Within RPBE, V₂SnC MAX phase (P6₃/mmc) (compare: mixture) is found to have a V_RPBE of 14.00 A^3/atom, a ΔEf (RPBE) of -0.311 eV atom⁻¹ and a maximum local magnetic moment (RPBE) of 0.00 μB.
Within RPBE, KLiLu2O4 (R3m) (compare: mixture) is found to have a V_RPBE of 14.80 A^3/atom and a ΔEf (RPBE) of -2.630 eV atom⁻¹.
orthorhombic Dy₂Ni₃B₆ (Cmmm) (compare: mixture) was studied in RPBE (remark: 4f levels left out), where its V_RPBE equals 10.80 A^3/atom and its ΔEf (RPBE) equals -0.550 eV atom⁻¹.
Within RPBE, NbAsO5 (P-1) (compare: structure) is found to have a V_RPBE of 11.34 A^3/atom and a ΔEf (RPBE) of -1.614 eV atom⁻¹.
tetragonal Pd₅Ag₂Au₅ (P-4m2) (compare: elements) was studied in RPBE, where its V_RPBE equals 17.27 A^3/atom and its ΔEf (RPBE) equals -0.102 eV atom⁻¹.
tetragonal La₂Ge (I4/mmm) (compare: elements) was studied in RPBE, where its V_RPBE equals 31.45 A^3/atom, its ΔEf (RPBE) equals -0.604 eV atom⁻¹ and its maximum local magnetic moment (RPBE) equals 0.09 μB.
rhombohedral Pb₄Bi₂Te (R-3m) (compare: mixture) was studied in RPBE, where its V_RPBE equals 37.56 A^3/atom and its ΔEf (RPBE) equals -0.066 eV atom⁻¹.